formula  symmetry  system  method  remark  result
pseudowollastonite-type strontium metasilicate  -  B_Si defect (site 1 of 2), 1-in-6 replacement  TASK  -  total spin moment ms of the cell 1 μB; largest atomic spin magnetic moment 0.431 μB
CaSnO3  R-3  Ga substituting for Sn, 1 in 8  GGA-PBEsol  -  total spin moment ms of the cell 1 μB; largest atomic spin magnetic moment 0.110 μB
wolframite-type scandium orthoniobate  -  Mo_Nb defect, 1-in-4 replacement  r2SCAN meta-GGA  -  total spin moment ms of the cell 1 μB
sapphire (aluminium oxide)  -  Cu_Al defect, 1-in-16 replacement  GGA-PBEsol  -  total spin moment ms of the cell 1.999 μB; largest atomic spin magnetic moment 0.890 μB
HfMn₄Al  F4̄3m  Zn_Mn defect, 1-in-16 replacement  GGA-PBEsol  doubtful: two programs disagree under PBEsol  total spin moment ms of the cell 2.443 μB
H₄Pb₂CuO₄Cl₂  P4mm  Se_Cl defect (1-fold site), 1-in-4 replacement  WC  -  total spin moment ms of the cell 3 μB; largest atomic spin magnetic moment 0.705 μB
MgMnF₄  P2₁/c  Cl_F defect (next to 1 Mg and 2 Mn), 1-in-24 replacement  HLE16  -  total spin moment ms of the cell 0.000 μB; largest atomic spin magnetic moment 4.742 μB
M'-yttrium orthotantalate  P2/c  Fe_Ta defect, 1-in-4 replacement  GAM  -  total spin moment ms of the cell 3 μB; largest atomic spin magnetic moment 2.444 μB
Li3LaAt6  C2  neutral La-on-Li antisite (site 2 of 3), 30-atom cell  LC-ωPBE  -  total spin moment ms of the cell 2 μB; largest atomic spin magnetic moment 0.517 μB
RbLiSiF₆  P312  neutral V_F defect, 27 atoms/cell  r2SCAN meta-GGA  -  total spin moment ms of the cell 1 μB; largest atomic spin magnetic moment 0.130 μB
brownmillerite-type C2A  -  Rh_Al defect (4-fold site), 1-in-8 replacement  GGA-PBEsol  -  total spin moment ms of the cell 2 μB; largest atomic spin magnetic moment 1.011 μB
Mg2HgZn5S8  P3m1  Sb substituting for S (site 3 of 8), 1 in 24  rMS-RPBEl  doubtful: the moment doesn't fit the electron count, so bands are partly filled on this k-mesh  total spin moment ms of the cell 0.740 μB; largest atomic spin magnetic moment 0.172 μB